Simulation summary

When Tb6Er2YSc3 in C2/m is calculated with r2SCAN, the net magnetic moment excluding 4f moments is 0.86 μB per formula unit, the magnetic polarization J with 4f moments omitted is 0.028 T and the percent spin polarization at the Fermi level excluding 4f moments is 11.
When Tb6Dy3Tm2Th in C2/m is calculated with r2SCAN, the net magnetic moment excluding 4f moments is 0.00 μB per formula unit.